We ran AM05 on ordered In0.25Al0.75Sb in Cm, No. 8 and found that its calculated bandgap energy is 0.89 eV.

When ordered Hg0.6Zn0.4Se in Imm2, No. 44 is calculated with DFT-PBEsol, the calculated bandgap energy is 0.00 eV.

When WOBr4 in P1 is calculated with DFT-HSE06, the calculated bandgap energy is 1.83 eV.

We ran DFT-r2SCAN on ordered ScTe0.5Se1.5 in P-4m2, No. 115 (on the lattice of Y2TeSe3) and found that its calculated bandgap energy is 0.00 eV.

We ran TASK on Rb2ZnH4 in I4/mmm, No. 139 and found that its calculated bandgap energy is 3.24 eV.

When ordered ZrSiTe0.5Se0.5 in P4mm, No. 99 (+2% biaxial strain in the (110) plane, other dimensions held) is calculated with DFT-HSE06, the calculated bandgap energy is 0.00 eV.

When AuBGeO4 in I-4, No. 82 is calculated with r²SCAN0, the calculated bandgap energy is 3.01 eV.

We ran DFT-r2SCAN on Zn2SnO4 in Cmmm, No. 65 and found that its calculated bandgap energy is 1.28 eV.